Simulation summary

amorphous Ga2O3, Ga atom (bonded to 5 O at 1.83 to 2.16 Å), defect-free, quenched sample 5 / r2SCAN with semicore states (remark: such values missed their lab check; a learned potential made the glass) / C_Q (e²qQ/h) of ⁷¹Ga: -22.4 MHz
amorphous InGaO_x (In/Ga = 2/1), Ga atom (neighbours O at 1.82, 1.86 and 1.90 Å; H at 1.53 Å; nearest metal In at 3.00 Å; 1.53 Å from the defect) at an O vacancy holding one H (charge -1; as H on metal; the missing O was bonded to 2 In and 2 Ga; nearest metals In at 1.6 Å, In at 2.0 Å, Ga at 2.2 Å, Ga at 3.0 Å and Ga at 3.3 Å) / LAK on r2SCAN geometries (remark: such values missed their lab check; a learned potential made the glass; it may ionize in a larger cell; metals trap two of the electrons, and in HSE06 such forms are almost never as stable as charge +1; includes a lasting rearrangement of the glass) / C_Q (e²qQ/h) of ⁷¹Ga: 24.5 MHz / electric-field-gradient (EFG) asymmetry η: 0.62
amorphous In-Ga-Zn oxide (In:Ga:Zn = 1:4:1), Ga atom (bonded to 4 O; 3.84 Å from the defect) at an O vacancy (charge 0; the missing O was bonded to 2 Ga and 1 Zn; nearest metals Zn at 1.3 Å, Ga at 1.5 Å, Ga at 2.9 Å, Ga at 3.2 Å and Ga at 3.3 Å) / HSE06 on r2SCAN geometries (remark: such values missed their lab check; a learned potential made the glass; the sign means little, as η is near 1) / C_Q (e²qQ/h) of ⁷¹Ga: 12.6 MHz
In-Ga-Zn oxide (amorphous, 2:3:1 metal atomic ratio), Ga atom (bonded to 5 O; 2.40 Å from the defect) at interstitial H (charge -1; as a hydroxyl; nearest metals Ga at 2.4 Å, Ga at 2.5 Å, In at 2.6 Å, Ga at 2.7 Å and In at 2.9 Å) / HSE06 on r2SCAN geometries (remark: such values missed their lab check; a learned potential made the glass; it may ionize in a larger cell; metals trap two of the electrons, and in HSE06 such forms are almost never as stable as charge +1) / C_Q (e²qQ/h) of ⁷¹Ga: -22.3 MHz